Relaxed structures from a DFT study of the reaction F* + H* → HF(g) (recombinative desorption) at facing atoms of two dimer rows (Si-F and Si-H) on otherwise clean Si(001)-2×1

They can include metastable forms and reference structures, such as a clean host or a free molecule. Learned potentials proposed many of the starting structures, and made any amorphous part.

A slab (FH33Si112), relaxed in r2SCAN+rVV10 with the first 64 atoms held:
146
Lattice="15.3748 0 0 0 15.3748 0 0 0 22.5" pbc="T T F"
H 1.922 0.789 6
H 5.766 0.789 6
H 9.609 0.789 6
H 13.453 0.789 6
H 1.922 3.055 6
H 5.766 3.055 6
H 9.609 3.055 6
H 13.453 3.055 6
H 1.922 4.633 6
H 5.766 4.633 6
H 9.609 4.633 6
H 13.453 4.633 6
H 1.922 6.899 6
H 5.766 6.899 6
H 9.609 6.899 6
H 13.453 6.899 6
H 1.922 8.476 6
H 5.766 8.476 6
H 9.609 8.476 6
H 13.453 8.476 6
H 1.922 10.742 6
H 5.766 10.742 6
H 9.609 10.742 6
H 13.453 10.742 6
H 1.922 12.32 6
H 5.766 12.32 6
H 9.609 12.32 6
H 13.453 12.32 6
H 1.922 14.586 6
H 5.766 14.586 6
H 9.609 14.586 6
H 13.453 14.586 6
Si 1.922 1.922 6.968
Si 5.766 1.922 6.968
Si 9.609 1.922 6.968
Si 13.453 1.922 6.968
Si 1.922 5.766 6.968
Si 5.766 5.766 6.968
Si 9.609 5.766 6.968
Si 13.453 5.766 6.968
Si 1.922 9.609 6.968
Si 5.766 9.609 6.968
Si 9.609 9.609 6.968
Si 13.453 9.609 6.968
Si 1.922 13.453 6.968
Si 5.766 13.453 6.968
Si 9.609 13.453 6.968
Si 13.453 13.453 6.968
Si 0 1.922 8.327
Si 3.844 1.922 8.327
Si 7.687 1.922 8.327
Si 11.531 1.922 8.327
Si 0 5.766 8.327
Si 3.844 5.766 8.327
Si 7.687 5.766 8.327
Si 11.531 5.766 8.327
Si 0 9.609 8.327
Si 3.844 9.609 8.327
Si 7.687 9.609 8.327
Si 11.531 9.609 8.327
Si 0 13.453 8.327
Si 3.844 13.453 8.327
Si 7.687 13.453 8.327
Si 11.531 13.453 8.327
Si 3.914 0 9.68
Si 7.673 0 9.679
Si 11.589 0 9.68
Si 15.355 0 9.69
Si 3.867 3.848 9.692
Si 7.639 3.842 9.68
Si 11.537 3.841 9.683
Si 15.308 3.846 9.688
Si 3.919 7.687 9.678
Si 7.684 7.687 9.684
Si 11.585 7.687 9.679
Si 15.342 7.687 9.682
Si 3.867 11.527 9.692
Si 7.639 11.533 9.679
Si 11.537 11.533 9.683
Si 15.307 11.529 9.688
Si 1.959 0 10.936
Si 9.635 0 10.937
Si 1.949 7.688 10.914
Si 1.89 3.846 10.953
Si 9.583 3.856 10.958
Si 9.644 7.687 10.953
Si 1.89 11.529 10.953
Si 9.582 11.519 10.959
Si 5.798 0 11.137
Si 13.473 0 11.143
Si 5.755 3.841 11.133
Si 13.413 3.837 11.136
Si 5.803 7.687 11.136
Si 13.467 7.688 11.139
Si 5.754 11.533 11.133
Si 13.412 11.537 11.136
Si 1.928 1.92 12.277
Si 9.609 1.918 12.262
Si 1.925 5.794 12.269
Si 9.602 5.771 12.285
Si 1.925 9.581 12.269
Si 9.601 9.604 12.285
Si 1.927 13.455 12.277
Si 9.609 13.457 12.261
Si 5.787 1.921 12.543
Si 5.842 5.759 12.534
Si 13.396 5.758 12.537
Si 5.841 9.615 12.534
Si 13.396 9.617 12.536
Si 5.787 13.454 12.543
Si 13.427 1.92 12.553
Si 13.426 13.455 12.553
Si 3.801 5.79 13.745
Si 3.8 9.586 13.745
Si 3.763 1.802 13.802
Si 11.402 1.82 13.811
Si 0.092 2.01 13.793
Si 7.803 2.032 13.805
Si 0.054 5.639 13.77
Si 7.841 5.729 13.822
Si 11.402 5.897 13.834
Si 11.401 9.479 13.834
Si 7.84 9.644 13.822
Si 0.053 9.733 13.769
Si 7.803 13.342 13.805
Si 0.092 13.362 13.792
Si 3.762 13.574 13.802
Si 11.402 13.556 13.811
Si 1.005 -0.001 14.543
Si 8.671 0 14.539
Si 2.849 3.809 14.529
Si 10.521 3.862 14.53
Si 10.52 11.514 14.53
Si 2.849 11.566 14.529
Si 0.779 7.686 14.551
Si 3.129 7.688 14.965
Si 8.471 7.687 14.999
Si 0.622 3.839 15.228
Si 8.303 3.861 15.235
Si 0.623 11.534 15.228
Si 8.302 11.513 15.234
Si 3.234 0.001 15.272
Si 10.892 0 15.267
Si 10.894 7.689 15.317
H 3.481 7.688 16.41
F 7.756 7.686 16.449

A slab (FH35Si112), relaxed in r2SCAN+rVV10 with the first 64 atoms held:
148
Lattice="15.3748 0 0 0 15.3748 0 0 0 22.5" pbc="T T F"
H 1.922 0.789 6
H 5.766 0.789 6
H 9.609 0.789 6
H 13.453 0.789 6
H 1.922 3.055 6
H 5.766 3.055 6
H 9.609 3.055 6
H 13.453 3.055 6
H 1.922 4.633 6
H 5.766 4.633 6
H 9.609 4.633 6
H 13.453 4.633 6
H 1.922 6.899 6
H 5.766 6.899 6
H 9.609 6.899 6
H 13.453 6.899 6
H 1.922 8.476 6
H 5.766 8.476 6
H 9.609 8.476 6
H 13.453 8.476 6
H 1.922 10.742 6
H 5.766 10.742 6
H 9.609 10.742 6
H 13.453 10.742 6
H 1.922 12.32 6
H 5.766 12.32 6
H 9.609 12.32 6
H 13.453 12.32 6
H 1.922 14.586 6
H 5.766 14.586 6
H 9.609 14.586 6
H 13.453 14.586 6
Si 1.922 1.922 6.968
Si 5.766 1.922 6.968
Si 9.609 1.922 6.968
Si 13.453 1.922 6.968
Si 1.922 5.766 6.968
Si 5.766 5.766 6.968
Si 9.609 5.766 6.968
Si 13.453 5.766 6.968
Si 1.922 9.609 6.968
Si 5.766 9.609 6.968
Si 9.609 9.609 6.968
Si 13.453 9.609 6.968
Si 1.922 13.453 6.968
Si 5.766 13.453 6.968
Si 9.609 13.453 6.968
Si 13.453 13.453 6.968
Si 0 1.922 8.327
Si 3.844 1.922 8.327
Si 7.687 1.922 8.327
Si 11.531 1.922 8.327
Si 0 5.766 8.327
Si 3.844 5.766 8.327
Si 7.687 5.766 8.327
Si 11.531 5.766 8.327
Si 0 9.609 8.327
Si 3.844 9.609 8.327
Si 7.687 9.609 8.327
Si 11.531 9.609 8.327
Si 0 13.453 8.327
Si 3.844 13.453 8.327
Si 7.687 13.453 8.327
Si 11.531 13.453 8.327
Si 3.907 0 9.681
Si 7.672 0 9.689
Si 11.595 0 9.682
Si 15.359 0 9.688
Si 3.861 3.842 9.685
Si 7.634 3.843 9.686
Si 11.548 3.843 9.688
Si 15.322 3.842 9.685
Si 3.9 7.687 9.676
Si 7.66 7.687 9.678
Si 11.589 7.687 9.677
Si 15.348 7.687 9.677
Si 3.86 11.533 9.685
Si 7.633 11.532 9.686
Si 11.548 11.532 9.688
Si 15.321 11.532 9.685
Si 1.956 0 10.942
Si 9.643 0 10.944
Si 1.941 7.687 10.924
Si 9.629 7.688 10.924
Si 1.899 3.847 10.955
Si 9.586 3.851 10.959
Si 1.899 11.528 10.955
Si 9.586 11.524 10.959
Si 5.79 0 11.144
Si 13.479 0 11.145
Si 5.74 3.838 11.134
Si 13.432 3.838 11.136
Si 5.781 7.688 11.134
Si 13.471 7.688 11.136
Si 5.74 11.537 11.134
Si 13.431 11.537 11.136
Si 1.921 1.918 12.277
Si 9.607 1.92 12.277
Si 1.888 5.779 12.257
Si 9.58 5.786 12.264
Si 1.888 9.596 12.258
Si 9.579 9.59 12.265
Si 1.921 13.456 12.277
Si 9.607 13.455 12.277
Si 5.776 5.759 12.533
Si 13.474 5.759 12.535
Si 5.775 9.616 12.533
Si 13.474 9.616 12.535
Si 5.757 1.921 12.554
Si 13.448 1.921 12.555
Si 5.757 13.454 12.554
Si 13.448 13.454 12.556
Si 3.734 1.803 13.82
Si 11.423 1.806 13.819
Si 0.101 2.019 13.81
Si 7.784 2.02 13.807
Si 0.121 5.711 13.796
Si 7.797 5.708 13.793
Si 3.733 5.805 13.752
Si 11.433 5.805 13.754
Si 3.733 9.571 13.752
Si 11.432 9.571 13.754
Si 0.121 9.664 13.797
Si 7.796 9.667 13.794
Si 0.101 13.355 13.809
Si 7.785 13.354 13.806
Si 3.733 13.572 13.82
Si 11.421 13.569 13.819
Si 2.804 3.813 14.534
Si 10.495 3.816 14.535
Si 2.803 11.562 14.535
Si 10.494 11.559 14.536
Si 0.996 0 14.551
Si 8.67 0 14.553
Si 0.652 7.687 14.976
Si 3.054 7.688 15.005
Si 8.345 7.687 14.955
Si 10.758 7.688 15.001
Si 0.593 3.86 15.23
Si 8.282 3.86 15.228
Si 0.593 11.514 15.232
Si 8.281 11.515 15.227
Si 3.22 0.001 15.288
Si 10.897 0 15.277
H 0.145 7.687 16.381
H 3.627 7.688 16.38
H 11.3 7.688 16.39
F 7.78 7.687 16.465

A slab (FH33Si112), relaxed in r2SCAN+rVV10 with the first 64 atoms held:
146
Lattice="15.3748 0 0 0 15.3748 0 0 0 22.5" pbc="T T F"
H 1.922 0.789 6
H 5.766 0.789 6
H 9.609 0.789 6
H 13.453 0.789 6
H 1.922 3.055 6
H 5.766 3.055 6
H 9.609 3.055 6
H 13.453 3.055 6
H 1.922 4.633 6
H 5.766 4.633 6
H 9.609 4.633 6
H 13.453 4.633 6
H 1.922 6.899 6
H 5.766 6.899 6
H 9.609 6.899 6
H 13.453 6.899 6
H 1.922 8.476 6
H 5.766 8.476 6
H 9.609 8.476 6
H 13.453 8.476 6
H 1.922 10.742 6
H 5.766 10.742 6
H 9.609 10.742 6
H 13.453 10.742 6
H 1.922 12.32 6
H 5.766 12.32 6
H 9.609 12.32 6
H 13.453 12.32 6
H 1.922 14.586 6
H 5.766 14.586 6
H 9.609 14.586 6
H 13.453 14.586 6
Si 1.922 1.922 6.968
Si 5.766 1.922 6.968
Si 9.609 1.922 6.968
Si 13.453 1.922 6.968
Si 1.922 5.766 6.968
Si 5.766 5.766 6.968
Si 9.609 5.766 6.968
Si 13.453 5.766 6.968
Si 1.922 9.609 6.968
Si 5.766 9.609 6.968
Si 9.609 9.609 6.968
Si 13.453 9.609 6.968
Si 1.922 13.453 6.968
Si 5.766 13.453 6.968
Si 9.609 13.453 6.968
Si 13.453 13.453 6.968
Si 0 1.922 8.327
Si 3.844 1.922 8.327
Si 7.687 1.922 8.327
Si 11.531 1.922 8.327
Si 0 5.766 8.327
Si 3.844 5.766 8.327
Si 7.687 5.766 8.327
Si 11.531 5.766 8.327
Si 0 9.609 8.327
Si 3.844 9.609 8.327
Si 7.687 9.609 8.327
Si 11.531 9.609 8.327
Si 0 13.453 8.327
Si 3.844 13.453 8.327
Si 7.687 13.453 8.327
Si 11.531 13.453 8.327
Si 3.908 0 9.68
Si 7.671 0 9.686
Si 11.595 0 9.681
Si 15.36 0 9.688
Si 3.86 3.842 9.684
Si 7.634 3.843 9.683
Si 11.547 3.843 9.688
Si 15.324 3.842 9.686
Si 3.897 7.687 9.681
Si 7.664 7.687 9.682
Si 11.587 7.687 9.679
Si 15.349 7.687 9.679
Si 3.861 11.533 9.684
Si 7.634 11.531 9.683
Si 11.547 11.532 9.688
Si 15.323 11.532 9.686
Si 1.957 0 10.941
Si 9.641 0 10.939
Si 1.937 7.688 10.935
Si 9.632 7.687 10.936
Si 1.901 3.846 10.958
Si 9.585 3.85 10.957
Si 1.901 11.528 10.957
Si 9.585 11.525 10.958
Si 5.792 0 11.142
Si 13.478 0 11.143
Si 5.741 3.836 11.129
Si 13.431 3.834 11.135
Si 5.782 7.688 11.136
Si 13.471 7.688 11.135
Si 5.741 11.539 11.129
Si 13.43 11.541 11.135
Si 1.926 1.917 12.277
Si 9.607 1.918 12.273
Si 1.892 5.779 12.268
Si 9.575 5.782 12.275
Si 1.892 9.596 12.268
Si 9.575 9.593 12.275
Si 1.926 13.457 12.275
Si 9.607 13.457 12.272
Si 5.761 1.922 12.549
Si 5.777 5.753 12.529
Si 13.472 5.757 12.531
Si 5.776 9.622 12.529
Si 13.472 9.618 12.531
Si 5.76 13.453 12.55
Si 13.447 1.918 12.555
Si 13.447 13.457 12.556
Si 3.741 1.804 13.818
Si 11.418 1.803 13.815
Si 0.103 2.013 13.804
Si 7.786 2.023 13.803
Si 0.11 5.696 13.797
Si 7.789 5.697 13.798
Si 3.741 5.801 13.754
Si 11.442 5.799 13.763
Si 3.741 9.576 13.755
Si 11.442 9.577 13.764
Si 0.109 9.678 13.797
Si 7.789 9.677 13.798
Si 0.103 13.36 13.803
Si 7.786 13.351 13.803
Si 3.739 13.573 13.816
Si 11.418 13.572 13.814
Si 1.006 -0.001 14.544
Si 8.665 -0.001 14.549
Si 2.813 3.81 14.532
Si 10.493 3.814 14.536
Si 2.811 11.566 14.531
Si 10.492 11.562 14.536
Si 0.675 7.687 14.897
Si 8.319 7.687 14.946
Si 10.723 7.688 14.941
Si 3.057 7.688 14.998
Si 0.6 3.849 15.225
Si 8.279 3.854 15.237
Si 0.599 11.526 15.226
Si 8.279 11.52 15.237
Si 3.23 0 15.285
Si 10.89 0.001 15.277
H 3.614 7.688 16.379
F 7.757 7.686 16.455
